Simulation summary

* MgHgZn2S4 (R3m), -2.4% biaxial strain in the (0001) plane: r2SCAN+D4 V/N 21.0 Å³ per atom
* PbMg2CdZn2Se6 (Cm): WC V/N 26.4 Å³ per atom
* InGa₆P₇ (#44), +0.8% biaxial strain in the (001) plane: GGA-PBEsol V/N 21.0 Å³ per atom
* CaPbCl₄ (#123): GGA-PBEsol calculated band gap Eg 3.14 eV